Crystal	Space group	Theory	Remark	Result
ilmenite-type zinc tin trioxide	-	PET-OMat-S (machine-learned potential)	without LO-TO splitting	highest zone-center phonon frequency 584 cm⁻¹
Au2Ni3Sn2	C2/m	PET-OMat-S (machine-learned potential)	-	bulk modulus 102 GPa